LiTaO3 in Cmcm by PBE -> structural energy difference relative to the R3c form 148.0 meV per atom